First-principles data

formula  space group  system  functional  remark  result
Ba₂Mg₆Ge₃  P6̄2m, hexagonal  -  r²SCAN  -  theoretical band gap E_g 0.00 eV
Co₂Ni₆Cu₃  R3̄m, rhombohedral  -  r²SCAN  -  heat of formation 0.02 eV atom⁻¹
8H-SiC  P63mc  interstitial F  the study of a defect in DD-RSH-CAM (with r2SCAN's lattice and size correction)  -  donor level below the CBM (DD-RSH-CAM) 1.79 eV; acceptor charge transition level (CTL) of the defect above E_V in DD-RSH-CAM 1.10 eV; distance of the deepest charge transition level from the closer band edge, calculated with DD-RSH-CAM 1.10 eV
La₄ZnSe₃  I4/mmm, tetragonal  -  r2SCAN+rVV10  -  heat of formation -1.77 eV atom⁻¹
Bi₂Mg₄O₉  P3̄c1, trigonal  -  HSE  -  heat of formation -1.85 eV atom⁻¹
VFe₁₅P₆₄  C2, monoclinic  -  r²SCAN  -  heat of formation -0.32 eV atom⁻¹
CsAu₃Si₂(011) surface  Pmmn, orthorhombic  -  r²SCAN  -  E_surf 0.54 J m⁻²
Hf₃Ru₃SnAs₂  P6̄2m, hexagonal  -  r²SCAN  -  B_0 193 GPa
KSrVO₄ (potassium strontium vanadate)  Pnma, orthorhombic  (101) surface  r²SCAN  -  ionization energy 5.28 eV
Mg₂C (dimagnesium carbide)  Fm3̄m, cubic  interstitial sodium  a hydrogen-like model (on r2SCAN's band mass)  a hydrogen-like estimate  donor level below the CBM (DD-RSH-CAM) 0.02 eV; distance of the deepest charge transition level from the closer band edge, calculated with DD-RSH-CAM 0.02 eV
La₃NdHf₄O₁₄  R3̄m, rhombohedral  -  GW (G0W0@r2SCAN)  4f levels left out  theoretical band gap E_g 6.37 eV
Hf₃C₂O  C2/m, monoclinic  -  GGA-PBEsol  -  B_0 235 GPa
ordered Mg₀.₅Hg₀.₅Te  R3m, rhombohedral  -  HSE  -  theoretical band gap E_g 1.03 eV
Cu₃ZnV₄O₁₄  P1, triclinic  -  r2SCAN+U  -  modulus of elasticity in shear 30 GPa; modulus of elasticity in tension 80 GPa
Ca2SnSe4  Cmmm  -  HSEsol  -  magnetic moment per atom 0.00 Bohr magnetons per atom
ZnAlON  Pmc21  -  HSE  -  magnetic moment per atom 0.00 Bohr magnetons per atom
tetragonal indium(III) sulfide  -  strontium substitutional on indium  the study of a defect (r2SCAN, against HSE06's band edges, with one trapped carrier's self-interaction removed)  -  defect formation energy (DFE) with E_F at the center of the band gap, under defect-favoring growth conditions 1.07 eV; defect formation energy at mid-gap on the lowest-energy site under the most favorable growth conditions 1.07 eV
FeCo₅  Cmmm, orthorhombic  -  r²SCAN  -  average vacancy-set energy 1.86 eV
Y₈Sc₂₃VO₄₈  P2, monoclinic  -  r²SCAN  -  heat of formation -3.79 eV atom⁻¹
AgGaTeSe  I2₁2₁2₁, orthorhombic  -  r2SCAN+rVV10  -  volume per atom 27.3 Å³ per atom
Cs₃P₂  C2/c, monoclinic  -  r2SCAN+rVV10  -  modulus of elasticity in shear 7 GPa; modulus of elasticity in tension 19 GPa
kappa-phase Hf₉Mo₄B  -  -  r²SCAN  -  magnetic moment per atom 0.00 Bohr magnetons per atom
Cu₈Mn₇PdO₁₆  P1̄, triclinic  -  r2SCAN+U  -  modulus of elasticity in shear 43 GPa; modulus of elasticity in tension 116 GPa
Ag₃SbSe₄(001) surface  I4̄2m, tetragonal  -  r2SCAN+rVV10  -  ionization energy 5.41 eV